DFT results

Q: What does rVV10 give for C (carbon) in #166 (R$\bar{3}$m (form 2) before relaxation)?
A: The total energy with respect to the R$\bar{3}$m structure (form 1) is 5.81 meV per atom.

Q: What does r²SCAN give for monoclinic disilver carbonate ((100)-plane biaxial strain: +4.5%)?
A: The ΔE vs. the undeformed cell is 16.67 meV per atom and the avg. in-plane stress (+ = tension) is 4.626 GPa.